Calculated properties

## gaseous ZrO, name: zirconium monoxide
CCSD(T)//ωB97X-D3(BJ) results
remark: not checked against measurements; a ground state's spin is unsure; not a one-electron transition, so may not be a spectrum's first strong band
vertical ionization energy: 6.88 eV

## pair of neutral Hf and Pb atoms in vacuum, best candidate found for the electronic ground state
scalar-relativistic r²SCAN results
ε_HOMO(R = 1 Å): -4.66 eV
ε_HOMO(R = 1.1 Å): -4.49 eV
ε_HOMO(R = 1.2 Å): -4.83 eV
ε_HOMO(R = 1.3 Å): -5.07 eV
ε_HOMO(R = 1.4 Å): -4.87 eV
ε_HOMO(R = 1.5 Å): -4.72 eV

## an adlayer of CH2CHCHCH2 on Ir(211), 1.09 nm² cell
rev-vdW-DF2 results
remark: a forced packing, past saturation
work function Φ at 4.6 nm⁻²: 4.10 eV
q_Bader per adsorbate (average, 4.6 nm⁻²): -0.26 e
work function Φ at 5.5 nm⁻²: 3.85 eV
q_Bader per adsorbate (average, 5.5 nm⁻²): -0.23 e

## rhombohedral ZnInGaO4 (zinc indium gallium oxide) in R3m, rhombohedral, modeled as an ordered crystal, orientational average
r²SCAN + Boltzmann transport (3- and 4-phonon and isotope scattering) results
remark: not checked against measurements; the real, disordered material conducts heat much less well
κ_L at 200 K: 43.7 W/mK
κ_L at 300 K: 24.8 W/mK
κ_L at 400 K: 17.2 W/mK
κ_L at 600 K: 10.8 W/mK

## m-HfO2, N-on-O substitution neighboring a N-on-O substitution (NO–NO), charge +1, at a 3-fold site of O, C1 symmetry, local vibrational mode: the only one, mainly a stretch of N-N
RPBE at r²SCAN's lattice results
remark: its lab check passed, but had no case like this
wave number within the harmonic approximation: 1107 1/cm

## substitutionally doped 2H-MoS2 (P63/mmc, As on S, site fraction 6.25%, N_As = 2.3×10²¹ cm⁻³), ordered uncharged dopants in a bulk layered crystal, r2SCAN+rVV10-optimized lattice of the undoped material, spin-orbit effects ignored
TASK on r²SCAN+rVV10 geometries results
remark: not checked against measurements; the band is ill-defined at some k-points; the mass is rough, as the band is strongly mixed
band velocity renormalization v/v_undoped at the Fermi surface (corrected for Brillouin-zone folding): 0.95

## hexagonal ZnO (P63mc) with Mo substituting for 2.78% of the Zn atoms (1.2×10²¹ cm⁻³), periodic dopant array, charge state q = 0, cell fixed to the undoped r2SCAN lattice, local symmetry 3m, no SOC
r2SCAN results
remark: the same calculation in HSE06 missed its lab check
calculated ΔE_g (undoped host, same electron density, jellium background): -0.050 eV
absorption-edge blueshift for the pristine host with as many added electrons and a uniform compensating background: 1.854 eV
optical mass m_opt with the donors replaced by host atoms and jellium at the same free-electron count: 0.565 mₑ
unscreened free-carrier plasma energy of the undoped crystal with as many electrons and a uniform neutralising background: 2.40 eV

## NH3* dissociation to NH2* + H* on Br/Mo(110) with 6.2 Br atoms/nm², in-plane cell area 1.12 nm²
harmonic transition-state theory on r²SCAN+rVV10//rev-vdW-DF2 results
remark: the same calculation in rev-vdW-DF2 missed its lab check on clean surfaces' barriers
log10 of the forward rate constant in s⁻¹ at 200 °C: 3.2
log10 of the forward rate constant in s⁻¹ at 300 °C: 4.8
log10 of the forward rate constant in s⁻¹ at 400 °C: 6.0
log10 of the reverse rate coefficient in s⁻¹ per surface site at 300 °C, for unit coverages of the reacting species: -1.4

## the gas-phase reaction GaMe3(NH3) → GaMe3 + NH3
CCSD(T)//PBE0-D3(BJ) results
bond dissociation enthalpy at 298 K: 67.6 kJ mol⁻¹

## aqueous cleavage of the Si-F bond of SiF3-F by HO2⁻ (keeping its O-O bond), associative attack at 1 molar etchant, with 3 more water molecules included explicitly
ωB97M-V/C-PCM//B3LYP-D4 results
remark: this method missed its lab check; the change with temperature is unreliable
base-10 logarithm of the per-bond Eyring rate in s⁻¹ at 80 °C and an etchant concentration of 1 mol L⁻¹: 2.5

## the reactant complex of the gas-phase reaction MoCl5 + SiH(OSiH3)3 → Mo(Si(OSiH3)3)Cl4 + HCl, doublet; second reactant: a molecular model of a hydride; surface modeled: silica
ωB97X-D3(BJ) results
ΔS with respect to the free reactants at 298 K and 1 bar: -204.4 J/(mol K)
Mo–O distance for the extra bond between the two reactants: 2.27 Å
Mayer bond order of the additional Mo–O bond between the two reactants: 0.24
Hirshfeld partial charge summed over the first reactant's atoms: 0.01 e
net spin population on the first reactant fragment: 0.98

## α-quartz SiO2 in P3221, interstitial F
HSE06 results
remark: a lower state may be missing; this method missed its lab check on levels
ZPL energy for electron capture by the 0 charge state: 5.76 eV
reorganization energy for electron capture by the q = 0 defect: 1.98 eV
mean energy of the phonons coupled to electron capture by a center of charge 0: 82 meV
classical barrier for nonradiative electron capture in the 0 charge state: 1.80 eV
luminescence band maximum for radiative capture of an electron by the defect with charge 0: 3.78 eV
photoluminescence linewidth at 300 K for recombination of a conduction-band electron with the defect in charge state 0: 0.99 eV

## amorphous ternary oxide containing indium and gallium in a mole ratio of 1 to 1, 36 Ga atoms, non-defective cell, melt-quench realization 4
r²SCAN with semicore states results
remark: such values missed their lab check; a learned potential made the glass
average magnitude of the ⁷¹Ga quadrupole coupling constant C_Q over all Ga atoms: 16.6 MHz
magnitude of the ⁷¹Ga quadrupole coupling constant C_Q averaged over the 27 atoms with 4 O nearest neighbors: 16.3 MHz
magnitude of the ⁷¹Ga quadrupole coupling constant C_Q averaged over the 8 atoms with 5 O nearest neighbors: 17.6 MHz

## bare Ge(100) in the p(2×2) buckled-dimer reconstruction, N atom (in C2H6N; bonded to 2 C, and to Ge of the surface) of the adsorbed product of the step Hf(NMe2)4 → Hf(NMe2)3* + NMe2*, coverage 0.78 × 10¹⁴ cm⁻²
r²SCAN ΔSCF on r²SCAN+rVV10 geometries results
remark: its lab check passed, but had no case like this; the product may have lower forms
N 1s binding energy (referenced to the vacuum level of the adsorbate-free surface, calibrated to one measured line): 402.57 eV

## the reaction Si3H8* + Br* → SiH3SiH2SiH2* + HBr* on Si-terminated C54-TiSi2(111)
harmonic transition-state theory on RPBE//rev-vdW-DF2 results
base-10 logarithm of the per-site forward rate constant in s⁻¹ at 200 °C and unit coverages: 2.2
base-10 logarithm of the per-site forward rate constant in s⁻¹ at 300 °C and unit coverages: 4.2
base-10 logarithm of the per-site forward rate constant in s⁻¹ at 400 °C and unit coverages: 5.5
log10 of the reverse rate coefficient in s⁻¹ per surface site at 300 °C, for unit coverages of the reacting species: 9.4

## dissociation of adsorbed CHOH into adsorbed HCO and H on Cu(111)
harmonic transition-state theory on r²SCAN+rVV10//rev-vdW-DF2 results
remark: the same calculation in rev-vdW-DF2 missed its lab check on barriers
log10 of the forward rate constant in s⁻¹ at 200 °C: 7.4
log10 of the forward rate constant in s⁻¹ at 300 °C: 8.4
log10 of the forward rate constant in s⁻¹ at 400 °C: 9.1
log10 of the reverse rate coefficient in s⁻¹ per surface site at 300 °C, for unit coverages of the reacting species: 4.2

## Si0.5Ge0.5(100)-(2×1), with one H on each dimer atom, reaction Ge-H* + AsH3 → Ge-AsH2* + H2, 1.22 nm² cell
r²SCAN+rVV10 results
remark: one random arrangement of the alloy
r(As–Ge) for the bond formed, product structure: 2.44 Å

## reaction Hacac* → acac* + H* on Al-terminated RuAl(100), Hacac: acetylacetone (enol), acac: acetylacetonate
RPBE//rev-vdW-DF2 results
remark: not checked against measurements
energy of reaction with all species adsorbed separately: -0.14 eV

## monoclinic Y2Al3Si2 (yttrium aluminum silicide) in C2/m, monoclinic, r2SCAN-relaxed structure, b < c < a
HSE06 + Boltzmann transport with a constant relaxation time results
remark: the same calculation in r2SCAN missed its lab check on Hall coefficients for a constant mean free path
directional mean of the ordinary Hall coefficient for ω_cτ ≪ 1 at 295 K (R_H < 0 for electrons): 5.14 ×10⁻¹⁰ m³/C

## amorphous Si3N4 with 4.3 F and 4.3 NH per nm², surface Si atom (bonded to F and 2 N, and to O of the adsorbate; 0.7 Å below the adsorbate-free surface's top heavy atom) beside reacted H2O (split into OH (on Si) and H (on N)), coverage 0.86 × 10¹⁴ cm⁻²
r²SCAN on r²SCAN+rVV10 geometries results
remark: one small patch, and a learned potential made the glass; the surface is metastable, as it has a lower form; other products may be lower
ground-state Bader charge of Si: 3.16 e
Bader charge on Si in the core-hole state, including the charge of the hole: 3.25 e

## clean (110) surface of platinum, surface area of 0.87 nm² per cell
rev-vdW-DF2//r²SCAN+rVV10 results
remark: its electronic state is in doubt; r2SCAN+rVV10's magnetism here may be an artefact
work function: 5.57 eV

## OSG (SiCOH) with two methyl groups per three Si atoms (modeled as Si27C18O45H54), reaction Si-CH3 + HF → Si-F + CH4 of one molecule with one Si-CH3 bond, attack on Si bonded to 3 O and 1 C, cleaving one 1.84 Å bond to C that carries 3 H and 1 Si, at 107°, 112° and 113° to that bond, site chosen for low product energy
rev-vdW-DF2 on r²SCAN+rVV10 geometries results
remark: barely checked against measurements; the glass is a bond-switching model; probably about 0.2 eV too low, to judge by coupled cluster on molecules
energy of the activated complex relative to the free gas and the bare glass: 1.41 eV
activation energy relative to the molecule's lowest-energy state next to the bond: 1.61 eV

## the aqueous cleavage of the Si-Si bond of SiH2-SiH2 in the ring SiH2(SiH2)5 (a cluster model of amorphous silicon) by water, 3 further explicit waters, in pure water, associative path
LC-ωPBE-D3(BJ)/SMD//B3LYP-D4 results
remark: this method missed its lab check
Gibbs energy of activation at 25 °C taken as the largest increase from the reactants or any preceding minimum: 139.6 kJ mol⁻¹
base-10 logarithm of the per-bond Eyring rate (s⁻¹) in neat water at 25 °C: -11.7

## an O vacancy in amorphous In-Zn oxide (In:Zn = 1:3), mean over sites, Fermi level at the conduction band minimum, against ½O2
HSE06 (relaxed in HSE06) results
remark: a learned potential made the glass; not checked against measurements
E_f (q = +2): 2.87 eV